Computed values

Within r2SCAN with a full core hole, an O atom (of a hydroxyl; neighbours Zn at 1.95 Å (which has 4 O), Zn at 2.07 Å (4 O), Zn at 2.17 Å (4 O); H at 1.011 Å; 1.01 Å from the defect) at interstitial H (charge +1; as a hydroxyl; nearest metals Zn at 2.3 Å, Zn at 2.4 Å, Zn at 2.8 Å, Zn at 2.8 Å and Zn at 2.8 Å) in amorphous indium-zinc oxide (1:5 In:Zn) (remark: such values missed their lab check; a learned potential made the glass) is found to have a change in oxygen K-edge X-ray absorption onset energy from that of the same atom without the defect of 1.64 eV and a change in oxygen K-edge X-ray absorption centroid energy from that of the same atom without the defect of 1.21 eV. An O atom (neighbours In at 2.10 Å (which has 5 O), In at 2.11 Å (3 O), In at 2.29 Å (6 O); 2.41 Å from the defect) at an O vacancy (charge 0; the missing O was bonded to 4 In; nearest metals In at 1.7 Å, In at 2.4 Å, In at 2.5 Å, In at 2.8 Å and Zn at 3.7 Å) in amorphous indium-zinc oxide (2:1 In:Zn) was studied in r2SCAN with a full core hole (remark: such values missed their lab check; a learned potential made the glass; includes a lasting rearrangement of the glass), where its change in oxygen K-edge X-ray absorption onset energy from that of the same atom without the defect equals -1.13 eV and its change in oxygen K-edge X-ray absorption centroid energy from that of the same atom without the defect equals -0.05 eV. Within r2SCAN with a full core hole, an O atom (neighbours Ga at 1.80 Å (which has 4 O), Ga at 1.81 Å (4 O), Zn at 1.94 Å (4 O); 2.79 Å from the defect) at an O vacancy (charge +2; the missing O was bonded to 2 Ga and 1 Zn; nearest metals Zn at 2.2 Å, Ga at 2.7 Å, Ga at 3.3 Å, Ga at 3.5 Å and Zn at 3.5 Å) in amorphous gallium-zinc oxide (2:1 Ga:Zn) (remark: such values missed their lab check; a learned potential made the glass) is found to have a change in oxygen K-edge X-ray absorption onset energy from that of the same atom without the defect of -0.14 eV and a change in oxygen K-edge X-ray absorption centroid energy from that of the same atom without the defect of 0.05 eV. Within r2SCAN with half a core hole, an O atom (of a hydroxyl; neighbours Zn at 2.02 Å (which has 4 O), In at 2.12 Å (5 O); H at 0.978 Å; 0.98 Å from the defect) at interstitial H (charge +1; as a hydroxyl; nearest metals Zn at 2.4 Å, In at 2.4 Å, Zn at 2.6 Å, Ga at 2.7 Å and Zn at 2.9 Å) in amorphous InGaZnO_x (In/Ga/Zn molar ratio 2/2/1) (remark: such values missed their lab check; a learned potential made the glass) is found to have a change in oxygen K-edge X-ray absorption onset energy from that of the same atom without the defect of 2.07 eV and a change in oxygen K-edge X-ray absorption centroid energy from that of the same atom without the defect of 1.35 eV.